compound, system, functional, remark, result
CdTe (F-43m) with N on 6.25% of the Te sites (9.0×10²⁰ cm⁻³), "periodic array of neutral dopants, at the undoped r2SCAN+rVV10 lattice", r2SCAN, the same calculation in HSE06 missed its lab check, change from spin-orbit coupling in the optical effective mass (undoped host with as many holes in rigid bands) 15 %
InN (space group P63mc) with 1.39% C occupancy of the In sites (4.5×10²⁰ C atoms per cm³), "periodic array of neutral dopants, at the undoped r2SCAN lattice, site symmetry m", r2SCAN, the same calculation in HSE06 missed its lab check, change from spin-orbit coupling in the optical effective mass (undoped host with as many electrons in rigid bands) 0.0 %